Calculated properties

amorphous In-Zn oxide (In:Zn = 5:1), O atom (bonded to 2 In and 2 Zn; 2.89 Å from the defect) at an O vacancy holding one H (charge +1; as H on metal; the missing O was bonded to 3 In; nearest metals In at 2.0 Å, In at 2.3 Å, In at 2.3 Å, Zn at 3.0 Å and In at 3.4 Å)
functional: LAK on r2SCAN geometries
remark: such values missed their lab check; a learned potential made the glass
NQCC C_Q for ¹⁷O: -1.91 MHz

α-quartz SiO2 (P3221), C on Si's site next to interstitial Na, charge 0, spin 1/2, about C1 symmetry, nucleus: O with 1 C at 1.32 Å and 1 Si at 1.61 Å, 1.32 Å from the atom with the most spin
functional: HSE
net p-electron spin within the atom's projector augmented-wave sphere: 0.056 electrons

amorphous indium gallium oxide with an atomic In:Ga ratio of 1:1, Ga atom (bonded to 4 O; 3.43 Å from the defect) at an O vacancy (charge 0; the missing O was bonded to 3 Ga; nearest metals Ga at 1.5 Å, Ga at 1.6 Å, Ga at 2.4 Å, In at 3.4 Å and Ga at 3.4 Å)
functional: r²SCAN
remark: not checked against measurements; a learned potential made the glass; with the core hole its sign may differ
initial-state contribution to the Ga 1s binding energy shift from the average over Ga atoms in the defect-free film: 0.36 eV
initial-state Ga 1s core-level binding energy shift relative to the same atom in the defect-free structure: -0.11 eV

amorphous multicomponent oxide with In, Ga and Zn cations in a mole ratio of 3:2:1, O atom (bonded to 2 Ga and 1 Zn; 2.99 Å from the defect) at interstitial H (charge -1; as H on metal; nearest metals Zn at 1.7 Å, Zn at 1.8 Å, Ga at 3.1 Å, Zn at 3.1 Å and Ga at 3.2 Å)
functional: r²SCAN
remark: such values missed their lab check; a learned potential made the glass; usually not the lowest form at this charge
NQCC C_Q for ¹⁷O: 6.07 MHz
quadrupolar asymmetry: 0.52

perovskite-type CaTiO₃ in which strontium replaces 4 of the calcium atoms and zirconium replaces 4 of the titanium atoms in 8 formula units, single SQS, relaxed to zero stress
functional: GGA-PBEsol
remark: not checked against measurements; the perovskite cell's tilts and polarity may come from its cation order
excess energy over a mechanical mixture of 0.5 perovskite CaTiO₃ and 0.5 perovskite SrZrO₃: 114.1 meV per formula unit

β-Si3N4(0001) with 6.0 OH and 6.0 NH per nm², band of the N-H stretch of weakly hydrogen-bonded NH bonded to two Si (one mode per cell) at the reacting site after the step O-H* + SiMe3(NMe2) → O-SiMe3* + HNMe2, 1.5 nm² cell
functional: GGA-PBEsol
remark: not checked against measurements; the product may have lower forms; rough, from few k-points
infrared intensity per cell, sum of the two in-plane polarizations: 38 km/mol

gaseous WI, name: tungsten monoiodide
functional: binary-encounter-Bethe (BEB) theory on G0W0 levels//ωB97X-D3(BJ)
remark: not checked against measurements
total electron-impact ionization cross section at 8 eV: 0.0305 Å²
total electron-impact ionization cross section at 10 eV: 0.986 Å²
total electron-impact ionization cross section at 12 eV: 2.87 Å²
total electron-impact ionization cross section at 15 eV: 5.53 Å²
total electron-impact ionization cross section at 20 eV: 8.57 Å²
total electron-impact ionization cross section at 30 eV: 11.7 Å²

a shorted capacitor of wurtzite Al0.67Sc0.33N (0001) between Ti-ended TiN(111) electrodes, 8 cation planes thick, ordered alloy with zigzag chains of the rarer cation, rock-salt TiN strained to fit the film, single domain, with Si in place of all the outermost cations at its top interface, polarized toward the top interface
functional: RPBE on r2SCAN+rVV10 geometries
remark: not checked against measurements; the electrode is strained by up to 5.6%
top-contact Schottky barrier for electrons minus that of the stoichiometric contact: 0.09 eV

Al₃Ru₂ (I4/mmm), vacancy-mediated migration of Nb, substitutional on the Al site, paired with V_Al
functional: PBEsol on r2SCAN geometries
remark: the same calculation in r2SCAN missed its lab check; a lower, disordered structure isn't counted; an upper bound
E_a for diffusion at constant c_v: 1.11 eV

SiF₃I adsorbed at the Si-terminated ZrSi₂(021) surface, indexed with c < a < b
functional: rev-vdW-DF2
ZPE change on adsorption: 0.01 eV
sum of net atomic Bader charges over the adsorbate: -0.09 e
adsorption-induced work function change at a coverage of one adsorbate per 0.92 nm²: -0.05 eV
wavenumber of the stiffest harmonic adsorbate mode: 938 cm⁻¹

H₂O(ads) → OH(ads) + H(ads) on Rh(211) at a Cl precoverage of 5.6 nm⁻², surface cell area 1.07 nm²
functional: optB88-vdW//rev-vdW-DF2
remark: not checked against measurements
reaction energy at infinite separation of the adsorbed species: 0.45 eV

La₂Si₂O₇ (amorphous), one N2 molecule, at one cell's bottleneck, in a ring of 2 La, 3 Si and 5 O atoms, centred 0.7 Å from the nearest atom of the undisturbed glass, closest contact N to O 2.47 Å
functional: rev-vdW-DF2 on r2SCAN+rVV10 geometries
remark: not checked against measurements; a learned potential made the glass; bonds of the glass change; a lower site may be missing
diffusion barrier (highest point on the lowest-barrier path through the glass, relative to the lowest-energy site): 2.28 eV

near-interface B–H complex (B on the Si site) in Si₄O₅N₂/Si(001), 3.5 Å on the silicon side of interface no. 1
functional: HSE
remark: one site in one model; not checked against measurements
defect passivation energy with chemical potentials set by H₂ molecules (Fermi energy at Si midgap, negative if exothermic): 0.21 eV

reaction Zr(N(CH3)2)* + H* → Zr* + HN(CH3)2* on Al-terminated D023-ZrAl3(110)
functional: harmonic transition-state theory on rev-vdW-DF2
remark: this method missed its lab check on barriers
log10 of the forward rate coefficient in s⁻¹ per surface site at 200 °C, for unit coverages of the reactants: -10.4
log10 of the forward rate coefficient in s⁻¹ per surface site at 300 °C, for unit coverages of the reactants: -6.5
log10 of the forward rate coefficient in s⁻¹ per surface site at 400 °C, for unit coverages of the reactants: -3.7
log10(k_rev/s⁻¹) at 300 °C, per site at unit coverages: 1.4

amorphous indium zinc oxide with an atomic In:Zn ratio of 1:5, O atom (neighbours Zn at 1.96 Å (which has 4 O), Zn at 2.00 Å (4 O), Zn at 2.12 Å (4 O), In at 2.24 Å (6 O)), quenched sample no. 6, free of defects, convolved with a 1 eV broadening function, energies calibrated on the observed peak of ZnO
functional: LAK with a full core hole on r2SCAN geometries
remark: not checked against measurements; a learned potential made the glass
oxygen K-edge photoabsorption cross section at peak 1 of 2: 0.81 Mb
O K-edge XAS peak cross-section (peak 2 of 2): 0.96 Mb

wet chemical oxidation of the Ge-Si bond in SiGe (cluster model GeH₂(OH)-SiH₃) by ClO⁻ in water, 3 additional explicit water molecules, 1 M etchant, stepwise oxidation, alternative to the lowest pathway found
functional: r2SCAN-D4/SMD//B3LYP-D4
remark: this method missed its lab check; only the oxidant's O transfer was searched, and its Cl transfer may be much faster; ωB97M-V's barriers for Ge and SiGe are far above those from measured etch rates
Gibbs free energy barrier at 25 °C (largest rise from the reactants or any preceding minimum): 35.2 kJ/mol

amorphous In-Ga-Zn oxide (In:Ga:Zn = 1:2:1), Zn atom (neighbours O at 1.97, 1.99 and 2.08 Å; H at 1.60 Å; nearest metal Zn at 2.88 Å; 1.6 Å from the defect) at an O vacancy holding one H (charge -1; as H on metal; the missing O was bonded to 1 In and 2 Zn; nearest metals Zn at 1.7 Å, Zn at 1.9 Å, In at 2.3 Å, Ga at 3.3 Å and Ga at 3.7 Å)
functional: HSE06 on r2SCAN geometries
remark: such values missed their lab check; a learned potential made the glass; metals trap two of the electrons, and in HSE06 such forms are almost never as stable as charge +1
⁶⁷Zn C_Q: -22.0 MHz
quadrupolar asymmetry: 0.83

reaction Co(tmeda)Cl2* → Co(tmeda)Cl* + Cl* on Co/Si-terminated CoSi(100) precovered with 14.1 Si per nm², 1.56 nm² cell, tmeda: tetramethylethylenediamine
functional: harmonic transition-state theory on rev-vdW-DF2
remark: this method missed its lab check on clean surfaces' barriers; the surface itself rearranges; an adsorbed state may be short-lived; may be too fast, as any rise to the separated fragments isn't counted
log10 k_f(200 °C) in s⁻¹: 11.5
log10 k_f(300 °C) in s⁻¹: 11.8
log10 k_f(400 °C) in s⁻¹: 12.0

amorphous multicomponent oxide with In, Ga and Zn cations in a mole ratio of 2:3:1, O atom (bonded to 2 In, 1 Ga and 1 Zn at 2.02 to 2.37 Å), defect-free quenched configuration #6
functional: r²SCAN
remark: such values missed their lab check; a learned potential made the glass
NQCC C_Q for ¹⁷O: -0.51 MHz
quadrupolar asymmetry: 0.71

aqueous cleavage of the Si-O bond of Si(OH)-O at a corner of the cube Si8O12, whose other corners bear H (a cluster model of SiO2) by acid hydrolysis with H3O⁺, 1 M etchant, 3 more waters treated explicitly, associative channel
functional: r2SCAN-D4/SMD//B3LYP-D4
remark: this method missed its lab check; in ωB97M-V/SMD it lies below a neighboring minimum, so is no barrier from that side; probably too high, as the hydronium must stay beside the bond
Gibbs energy ΔG at 25 °C of transition state 2 (2 hydrogen transfers) referenced to infinitely separated reactants: 92.2 kJ/mol

amorphous gallium zinc oxide with an atomic Ga:Zn ratio of 1:1, Zn atom (bonded to 4 O at 1.88 to 2.05 Å), defect-free quenched configuration #3
functional: r²SCAN
remark: such values missed their lab check; a learned potential made the glass
⁶⁷Zn C_Q: 16.4 MHz
quadrupolar asymmetry: 0.45

amorphous gallium zinc oxide with an atomic Ga:Zn ratio of 2:1, O atom (bonded to 2 Ga and 1 Zn; 2.64 Å from the defect) at an O vacancy (charge +2; the missing O was bonded to 3 Ga and 1 Zn; nearest metals Ga at 2.4 Å, Ga at 2.4 Å, Ga at 2.5 Å, Zn at 2.7 Å and Zn at 3.0 Å)
functional: LAK on r2SCAN geometries
remark: such values missed their lab check; a learned potential made the glass; includes a lasting rearrangement of the glass
NQCC C_Q for ¹⁷O: 6.00 MHz

excess Ag atom dissolved in OSG (SiCOH) with 1 methyl : 3 Si, net charge 0, mean of per-cell minimum-energy sites
functional: r²SCAN
remark: this method missed its lab check; the glass is a bond-switching model
shortest interatomic distance from Ag: 2.88 Å

H interstitial near the o-HfO₂(100)/a-Al₂O₃ interface, 1.5 Å into the orthorhombic HfO2 from interface 1, bonded to 1 Hf + 1 O at charge +1, bonded to 2 Hf at charge -1, Fermi level at the VBM of orthorhombic HfO2, against H2 molecules
functional: HSE
remark: one site in one model; not checked against measurements
E_f (q = +1): -2.95 eV
E_f (q = -1): 5.11 eV